Calculated properties

bixbyite In2O3 (Ia-3), F on O's site next to Mg on In's site, charge +1, spin 1/2, on the In site with 6 O at a mean 2.18 Å, about C1 symmetry, nucleus: In with 5 O at 2.08 to 2.19 Å, 2.57 Å from the atom with the most spin | PBEsol on HSE06 geometries | C_Q(¹¹⁵In): 120 MHz | Voronoi atomic spin population ρ: -0.001 electrons
ZnGaInO₄ (P2/m), O self-interstitial, Ga and Zn ordered in rows, charge -1, spin 1/2, about Cs symmetry, nucleus: In with 7 O at 2.17 to 2.36 Å, 3.94 Å from the atom with the most spin | PBEsol on HSE06 geometries (remark: this charge is never the stable one; the state is in doubt) | C_Q(¹¹⁵In): 172 MHz | Voronoi atomic spin population ρ: 0.001 electrons
alpha-Al2O3 (R-3c), In on Al's site, charge +1, spin 1/2, about C1 symmetry, nucleus: In with 6 O at 1.99 to 2.37 Å, part of the defect, 2.37 Å from the atom with the most spin | HSE06 | C_Q(¹¹⁵In): 218 MHz | η_EFG: 0.12 | Voronoi atomic spin population ρ: 0.004 electrons | s-orbital spin population in the atom's PAW sphere: -0.006 electrons | p contribution to the site's PAW-sphere spin magnetisation: -0.006 electrons | atomic d spin population ρ_d (PAW sphere): 0.014 electrons